DFT results

| Formula | Space group | System | Theory | Remark | Result |
|---|---|---|---|---|---|
| hexagonal NbReSi | P-62m, #189 | (10-10) face, 17.7 Å film | GGA-PBEsol | - | density of states within about 0.2 eV of the Fermi energy 0.566 states/eV per atom |
| monoclinic ordered InSe0.25S0.75 | Pm, #6 | substitutional N impurity at the S site (site 1 of 3), 1 in 12 | PBE+D4 | doubtful: the k-points may have missed a band edge, or a crossing of bands | computed largest spacing between adjacent energy levels near the Fermi level 0.513 eV; computed HOMO-LUMO gap 0.000 eV |
| monoclinic Sb6Se2Te7 | C2/m, #12 | 2D sheet, 2 layers | r2SCAN+D3(BJ) | - | energy of cleavage 0.32 J/m^2 |
| orthorhombic ordered Mg0.5Zn0.5S | Pmc21, #26 | - | PBE+D3 | doubtful: it includes the strain energy of another functional's geometry | formation energy referenced to the P63mc phases of ZnS and MgS 23.42 meV/atom |
| PdS2 | - | neutral vacant Pd site in a sheet, 24-atom cell, S-rich | r2SCAN meta-GGA | - | defect formation enthalpy ΔHf 1.74 eV |
| KAgBr2 | P-3m1 | (10-10) surface, 3.7 Å film | r2SCAN meta-GGA | - | valence band maximum below the vacuum level 5.56 eV |
| tetragonal SnHfO4 | I41md, #109 | (110) face, 9.7 Å film | GGA-PBE | - | specific surface energy 1.18 J/m^2 |
| monoclinic ordered Hf0.5Ti0.5O2 | P2/c, #13 | (001) face, 5.0 Å film | GGA-PBEsol | - | specific surface energy 1.20 J/m^2 |
| antifluorite Li2S | Fm-3m | (110) surface, 4.0 Å film | rSCAN | - | computed smallest direct gap 3.836 eV |
| orthorhombic HfTa3O8 | Pmmm, #47 | - | GGA-PBE | - | density of states within about 0.4 eV of the Fermi energy 0.386 states/eV per atom |
| WMoSeTe3 | P3m1 | neutral W-on-Se antisite, 24-atom cell | rev-vdW-DF2 | - | computed largest spacing between adjacent energy levels near the Fermi level 0.274 eV; computed HOMO-LUMO gap 0.000 eV |
| cubic BAs | F-43m | (110) surface, 8.4 Å film | r2SCAN meta-GGA | - | specific surface energy 1.60 J/m^2 |
| cubic LiMgPtSn | F-43m, #216 | - | GGA-PBEsol | - | formation energy per atom -0.69 eV atom⁻¹ |
| monoclinic ordered WSe0.25Te1.75 | Pm, #6 | - | rVV10 | - | formation energy per atom -0.02 eV atom⁻¹ |
| wurtzite BP | P63mc, #186 | (10-10) face, 5.5 Å film | HSE06@PBE | - | valence band maximum below the vacuum level 5.91 eV |
| trigonal InAlSbAs | P3m1, #156 | neutral vacant In site (next to 4 Sb), 36-atom cell, from the pure elements | DFT-LDA | doubtful: it includes the strain energy of another functional's geometry | defect formation enthalpy ΔHf 1.53 eV |